Simulation summary

formula & method & valence-band edge of the film above that of the substrate [eV] & conduction-band edge of the film above that of the substrate [eV] \\
\hline
R-3c Ga2O3(01-12)/R-3 ZnSnF6(01-12) interface & r2SCAN+rVV10 with HSE06 band edges & 1.62 & -0.0753 \\